Crystal, Space group, System, Theory, Result
beta-LiAg, Pm3̄m, "(110) surface plane, 6.7 Å film", DFT-PBEsol, D(E) averaged from about 0.2 eV below to about 0.2 eV above EF 0.296 states/eV per atom
ZrTiSe4, P2/m, "sheet, 1 layer", DFT-r2SCAN, work function φ 5.4 eV
Co1 Hf1 Pt6, P4/mmm, "Au_Co, 1 in 4", DFT-PBEsol, D(E) averaged from about 0.4 eV below to about 0.4 eV above EF 0.961 states/eV per atom; spin polarization ratio near the Fermi energy -8.71 %; net μ_spin per cell 3.156 μ_B; largest on-site spin moment 2.175 μ_B
MgPbSeTe, R3m, "(11-20) surface, 8.5 Å film", HSE06@PBE, electron affinity 3.3 eV